Calculated properties

When rhombohedral RaSrO<sub>2</sub> in No. 166 is calculated with r²SCAN, the calculated density is 7.11 g/cm³, the energy relative to the most stable decomposition products is 49 meV per atom and the cohesive energy is 4.94 eV per atom. When olivine-type cadmium orthogermanate in No. 62 is calculated with r²SCAN, the calculated density is 6.24 g/cm³, the energy relative to the most stable decomposition products is -33 meV per atom and the cohesive energy is 4.05 eV per atom. Measurements on it find a density of 6.4 g/cm³ (olivine, direct density measurement). When Ti3NbAl2C2 in P3m1 is calculated with GGA-PBEsol, the calculated density is 4.74 g/cm³, the energy relative to the most stable decomposition products is -12 meV per atom and the DOS at E<sub>F</sub> is 0.34 per eV per atom. When orthorhombic BaGd<sub>2</sub>NiO<sub>5</sub> in No. 71 is calculated with r²SCAN+U, the calculated density is 7.73 g/cm³ and the energy relative to the most stable decomposition products is -1 meV per atom. When NaMnVO4 in Pnma is calculated with r²SCAN+rVV10, the calculated density is 3.80 g/cm³, the energy relative to the most stable decomposition products is -13 meV per atom and the cohesive energy is 5.40 eV per atom. We ran r²SCAN on TbNiGa4 in Cmcm and found that its calculated density is 8.18 g/cm³, its energy relative to the most stable decomposition products is 4 meV per atom and its DOS at E<sub>F</sub> is 0.30 per eV per atom. When trigonal CdGe<sub>2</sub>I<sub>6</sub> in No. 162 is calculated with r²SCAN+rVV10, the calculated density is 5.27 g/cm³, the energy relative to the most stable decomposition products is 5 meV per atom and the cohesive energy is 2.46 eV per atom. When cubic spinel zinc indate is calculated with r²SCAN, the calculated density is 6.70 g/cm³, the energy relative to the most stable decomposition products is 32 meV per atom and the cohesive energy is 4.25 eV per atom. When orthorhombic Al<sub>16</sub>Ti<sub>7</sub>RuO<sub>40</sub> in No. 42 is calculated with r²SCAN, the calculated density is 3.84 g/cm³, the energy relative to the most stable decomposition products is 43 meV per atom and the cohesive energy is 6.46 eV per atom. We ran r²SCAN on A15 W3Si in Pm-3n and found that its calculated density is 16.22 g/cm³, its energy relative to the most stable decomposition products is 64 meV per atom, its cohesive energy is 7.20 eV per atom and its DOS at E<sub>F</sub> is 0.38 per eV per atom. In experiments on it, the density is 16.2 g/cm³ (X-ray). When tetragonal FeNi<sub>15</sub>Sb<sub>4</sub> in No. 123 is calculated with r²SCAN, the calculated density is 9.65 g/cm³, the energy relative to the most stable decomposition products is 41 meV per atom, the cohesive energy is 4.32 eV per atom and the DOS at E<sub>F</sub> is 0.88 per eV per atom. We ran r²SCAN on tetragonal Ca<sub>47</sub>MnSn<sub>16</sub>O<sub>16</sub> in No. 139 and found that its calculated density is 3.82 g/cm³, its energy relative to the most stable decomposition products is 17 meV per atom and its cohesive energy is 4.26 eV per atom. When orthorhombic TiTaSbO<sub>6</sub> in No. 33 is calculated with r²SCAN, the calculated density is 6.38 g/cm³, the energy relative to the most stable decomposition products is 59 meV per atom and the cohesive energy is 6.22 eV per atom. We ran r²SCAN on orthorhombic Ge<sub>2</sub>SiO<sub>6</sub> in No. 72 and found that its calculated density is 3.30 g/cm³ and its cohesive energy is 5.42 eV per atom. When HfSiO4 in I41/amd is calculated with r²SCAN+rVV10, the calculated density is 7.01 g/cm³, the energy relative to the most stable decomposition products is -52 meV per atom and the cohesive energy is 7.33 eV per atom. In experiments on HfSiO4 (I41/amd), the density is 6.95 g/cm³ (zircon type (hafnon), synthetic). When orthorhombic GeTe<sub>3</sub> in No. 25 is calculated with r²SCAN+rVV10, the calculated density is 6.29 g/cm³, the energy relative to the most stable decomposition products is 93 meV per atom, the cohesive energy is 2.83 eV per atom and the DOS at E<sub>F</sub> is 0.35 per eV per atom.